Task: estimate the LAK on r2SCAN geometries result for an O atom (bonded to 2 In and 1 Ga; 2.57 Å from the defect) at interstitial H (charge -1; as H on metal; nearest metals Ga at 1.8 Å, In at 1.9 Å, Ga at 2.7 Å, Zn at 3.0 Å and In at 3.1 Å) in am-InGaZnO4 (remark: such values missed their lab check; a learned potential made the glass; usually not the lowest form at this charge).
Answer: ¹⁷O quadrupolar coupling constant C_Q 5.38 MHz

Q: What does r²SCAN give for an O atom (bonded to 3 In; 2.97 Å from the defect) at interstitial H (charge +1; as a hydroxyl; nearest metals Zn at 2.5 Å, In at 2.6 Å, In at 2.9 Å, In at 3.1 Å and Ga at 3.2 Å) in amorphous In-Ga-Zn-O (In:Ga:Zn = 4:2:3) (remark: such values missed their lab check; a learned potential made the glass)?
A: The ¹⁷O quadrupolar coupling constant C_Q is 6.40 MHz and the EFG asymmetry parameter η is 0.71.

Task: estimate the r²SCAN result for an O atom (bonded to 3 In and 1 Ga; 3.09 Å from the defect) at an O vacancy holding one H (charge +1; as H on metal; the missing O was bonded to 2 In, 1 Ga and 1 Zn; nearest metals Ga at 2.0 Å, Zn at 2.2 Å, In at 2.4 Å, In at 2.6 Å and In at 2.8 Å) in amorphous In-Ga-Zn-O (In:Ga:Zn = 4:1:1) (remark: such values missed their lab check; a learned potential made the glass).
Answer: ¹⁷O quadrupolar coupling constant C_Q 3.19 MHz and EFG asymmetry parameter η 0.75

Task: estimate the LAK on r2SCAN geometries result for an O atom (bonded to 3 Ga; 3.89 Å from the defect) at an O vacancy holding two H (charge +2; as one H on metal and a hydroxyl; the missing O was bonded to 3 Ga; nearest metals Ga at 1.8 Å, Ga at 1.8 Å, Ga at 2.6 Å, Ga at 3.1 Å and Ga at 3.5 Å) in am-Ga2O3 (remark: such values missed their lab check; a learned potential made the glass).
Answer: ¹⁷O quadrupolar coupling constant C_Q 4.14 MHz

Q: What does LAK on r2SCAN geometries give for an O atom (bonded to 2 In, 1 Ga and 1 Zn; 3.71 Å from the defect) at interstitial H (charge +1; as a hydroxyl; nearest metals Ga at 2.5 Å, In at 2.7 Å, In at 3.0 Å, In at 3.3 Å and Zn at 3.5 Å) in amorphous In-Ga-Zn-O (In:Ga:Zn = 2:1:1) (remark: such values missed their lab check; a learned potential made the glass)?
A: The ¹⁷O quadrupolar coupling constant C_Q is -1.55 MHz.

Q: What does LAK on r2SCAN geometries give for an O atom (bonded to 2 In and 1 Zn; to 3 In and 1 Zn without the defect; 3.89 Å from the defect) at interstitial H (charge +1; as a hydroxyl; nearest metals In at 2.6 Å, In at 2.7 Å, In at 2.8 Å, Ga at 2.8 Å and In at 2.9 Å) in amorphous In-Ga-Zn-O (In:Ga:Zn = 3:1:2) (remark: such values missed their lab check; a learned potential made the glass)?
A: The ¹⁷O quadrupolar coupling constant C_Q is 3.63 MHz.

Q: What does r²SCAN give for an O atom (bonded to 2 Ga and 1 Zn; to 2 Ga and 2 Zn without the defect; 3.64 Å from the defect) at an O vacancy holding two H (charge 0; as two H on metals; the missing O was bonded to 1 In, 2 Ga and 1 Zn; nearest metals Ga at 1.8 Å, Ga at 2.1 Å, In at 2.1 Å, Zn at 2.6 Å and Zn at 3.6 Å) in amorphous In-Ga-Zn-O (In:Ga:Zn = 1:2:1) (remark: such values missed their lab check; a learned potential made the glass)?
A: The ¹⁷O quadrupolar coupling constant C_Q is 3.64 MHz and the EFG asymmetry parameter η is 0.55.

Q: What does r²SCAN give for an O atom (bonded to 1 In, 1 Ga and 1 Zn at 1.82 to 2.09 Å) in amorphous In-Ga-Zn-O (In:Ga:Zn = 1:1:2) (sample 6, generated by quenching, no defect introduced) (remark: such values missed their lab check; a learned potential made the glass)?
A: The ¹⁷O quadrupolar coupling constant C_Q is 4.65 MHz and the EFG asymmetry parameter η is 0.64.

Task: estimate the HSE06 on r2SCAN geometries result for an O atom (neighbours Ga at 1.84 Å (which has 4 O), In at 2.13 Å (5 O), In at 2.28 Å (5 O), In at 2.29 Å (6 O); 2.7 Å from the defect) at an O vacancy holding one H (charge +1; as H on metal; the missing O was bonded to 2 In and 1 Ga; nearest metals In at 2.0 Å, In at 2.1 Å, Ga at 2.8 Å, In at 3.1 Å and Ga at 3.2 Å) in amorphous indium-gallium oxide (2:1 In:Ga) (remark: such values missed their lab check; a learned potential made the glass; includes a lasting rearrangement of the glass; the sign means little, as η is near 1).
Answer: ¹⁷O quadrupolar coupling constant C_Q 2.95 MHz and EFG asymmetry parameter η 0.86

Q: What does HSE06 on r2SCAN geometries give for an O atom (bonded to 2 Ga and 1 Zn at 1.84 to 2.01 Å) (the higher in coupling of 2 such) in amorphous In-Ga-Zn-O (In:Ga:Zn = 1:3:2) (sample 2, generated by quenching, no defect introduced) (remark: such values missed their lab check; a learned potential made the glass)?
A: The ¹⁷O quadrupolar coupling constant C_Q is 5.21 MHz.

Task: estimate the r2SCAN with semicore states result for an O atom (bonded to 2 In and 2 Zn at 1.91 to 2.22 Å) in amorphous In-Ga-Zn-O (In:Ga:Zn = 2:1:2) (sample 3, generated by quenching, no defect introduced) (remark: such values missed their lab check; a learned potential made the glass).
Answer: ¹⁷O quadrupolar coupling constant C_Q 2.36 MHz

Q: What does r²SCAN give for an O atom (bonded to 2 In and 2 Zn at 1.98 to 2.38 Å) in amorphous In-Ga-Zn-O (In:Ga:Zn = 5:1:3) (sample 1, generated by quenching, no defect introduced) (remark: such values missed their lab check; a learned potential made the glass)?
A: The ¹⁷O quadrupolar coupling constant C_Q is 5.40 MHz and the EFG asymmetry parameter η is 0.10.